Calculated properties

formula  space group  system  observed  functional  remark  result
MgLaRu2Ge2  No. 99  Cu incorporated on the Ru sublattice, 1 out of 8  -  r2SCAN  -  unit cell dimension a 4.275 Å; cell parameter along the c axis 6.525 Å; average bond length at the dopant site (4 nearest neighbors) 2.491 Å; lattice volume change on a per-atom basis -0.411 %
chalcopyrite CdSnP2  -  Re incorporated on the Cd sublattice, 1 out of 10  -  LDA  doubtful: it includes the strain energy of another functional's geometry  substitutional energy 1.67 eV
KAg2FeV2O8  No. 147  neutral vanadium antisite on the Ag site, periodic cell with 42 atoms  -  PBEsol  not the ground state; doubtful: the moment doesn't fit the electron count, so bands are partly filled on this k-mesh  total spin moment per cell 14.42 Bohr magnetons; largest atomic spin magnetic moment 3.475 Bohr magnetons
YSi2  P6/mmm  (10-11) surface, 10.4 Å film  bulk YSi2 (phase not stated): band gap = 0 eV (metallic, no gap)  r2SCAN+SOC  -  theoretical bandgap 0.00 eV
KSnH (010) surface  No. 11  film thickness 6.9 Å  -  r2SCAN+SOC  -  electron affinity 1.36 eV
AlIn3O6  No. 44  -  -  SevenNet-0 (machine-learned potential)  doubtful: the cell and its end members may not have kept one structure  enthalpy of mixing ΔH_mix from the P63/mmc end members Al2O3 and In2O3 139.5 meV atom⁻¹
RuRh5Pd2  No. 139  neutral Rh-site vacancy (next to 8 Rh and 4 Ru), periodic cell with 32 atoms  -  HSE06  -  DOS within ~0.4 eV of EF 1.019 states/eV per atom
Y3Rh2AuZn3  P31m  neutral Rh vacancy, 27-atom cell, from the pure elements  -  HSE06  doubtful: it includes the strain energy of another functional's geometry  ΔEf 2.03 eV
Ti5TaCo6  No. 65  -  -  MACE-MPA-0 (machine-learned potential)  -  Hill shear modulus 30.07 GPa; Hill Young's modulus EH 85.07 GPa; Poisson's ratio (Hill) 0.414; longitudinal acoustic velocity (polycrystalline average) 5.084 km/s; vt (polycrystal) 1.944 km/s; Debye temperature from elastic constants 276.0 K
Ag2TeS3  Cc  (010) surface, 11.4 Å film  -  PBEsol  -  surface energy per unit area 0.29 J m-2
Ag2AuGaF6 (010) surface  No. 12  film thickness 8.5 Å  -  HSE06  -  surface energy per unit area 0.20 J m-2
Ge3Si13  Pmm2  neutral Si-on-Ge antisite (site 3 of 3), 32-atom cell  -  PBEsol  -  average outward displacement of the defect's nearest neighbors -0.033 Å; largest displacement magnitude among host-lattice atoms 0.035 Å
WInO4  No. 88  -  -  r2SCAN  -  formation energy per atom -2.02 eV atom⁻¹
pyrite-type RuS2  Pa-3  As substituting for S, 1 in 16  -  r2SCAN  -  unit cell dimension a 5.656 Å; average bond length at the dopant site (4 nearest neighbors) 2.376 Å; lattice volume change on a per-atom basis 1.364 %
LaCoIr  Imma  -  -  rSCAN  -  DOS within ~0.4 eV of EF 1.137 states/eV per atom
FePt2Ni8  -  (100) film, about 12 Å thick (on the ordered crystal's own axes), with Mn for the outermost Pt  -  PBEsol  -  theoretical bandgap 0.00 eV
CuSn2As3 (010) surface  No. 9  film thickness 18.7 Å  -  r2SCAN  -  work function Φ 4.58 eV
Cd5ZnS4Se2  Pmm2  -  -  mBEEF  -  theoretical widest DOS gap near the Fermi level EF 1.651 eV; theoretical gap between the highest occupied and lowest unoccupied levels 1.651 eV
Pt2PdGe4 (11-20) surface  No. 166  film thickness 9.9 Å  -  MS-PBEl  -  work function Φ 4.61 eV
NbMnRuIr  No. 216  -  -  r2SCAN  -  Debye temperature from elastic constants 397.5 K
Zr2MoN3  No. 12  neutral Mo-site vacancy, periodic cell with 36 atoms  -  r2SCAN  -  average outward displacement of the defect's nearest neighbors 0.133 Å; largest displacement magnitude among host-lattice atoms 0.156 Å
Rh2Ge (100) surface  No. 62  film thickness 10.8 Å  -  PBEsol  -  DOS within ~0.2 eV of EF 0.886 states/eV per atom
PtNi4Cu4 (100) surface  No. 139  film thickness 7.6 Å  -  PET-OMat-S (machine-learned potential)  -  surface energy per unit area 2.04 J m-2
MnAlSi  No. 107  -  -  r2SCAN  without LO-TO splitting  highest phonon wavenumber at q = 0 (without LO–TO splitting) 512 1/cm